Calculated properties

[HSE06 on r2SCAN geometries] amorphous InGaZnO4, Ga atom (bonded to 5 O; 2.54 Å from the defect) at an O vacancy holding two H (charge +2; as one H on metal and a hydroxyl; the missing O was bonded to 3 In and 1 Zn; nearest metals In at 2.0 Å, In at 2.3 Å, In at 2.4 Å, Zn at 2.4 Å and Zn at 3.0 Å) (remark: such values missed their lab check; a learned potential made the glass): C_Q(⁷¹Ga) = 9.6 MHz